Computed values

formula  symmetry  case  method  remark  result
Sn2Ge7Si3  Cm  -  GGA-PBEsol  -  energy of formation 0.09 eV/atom
NaLiWO4  R3  -  r2SCAN meta-GGA  -  energy of formation -2.35 eV/atom
ordered InSe0.125S0.875  Pm  chlorine substituting for sulfur (site 4 of 7), 1 in 14  DFT-LDA  doubtful: it includes the strain energy of another functional's geometry  substitution energy -0.03 eV
HgNa2F4  C2/m  -  GGA-PBEsol  doubtful  hole mass (harmonic mean over directions) 2.769 m_e
tetragonal GeP  -  neutral phosphorus interstitial, 32-atom cell, P-rich  r2SCAN meta-GGA  doubtful  defect formation energy 2.78 eV
Sn2Ga3NiY3  P31m  neutral gallium-on-tin antisite defect, 27-atom cell  r2SCAN meta-GGA  -  density of states within about 0.4 eV of the Fermi level 0.432 states/eV per atom
CuAs3O8  C2/m  mercury substituting for copper, 1 in 4  GGA-PBEsol  -  lattice constant a 8.155 Å
Al6Ga2Co  P-62m  (10-10) surface plane, 11.8 Å film  HSE03  doubtful: it includes the strain energy of another functional's geometry  surface energy 0.97 J/m2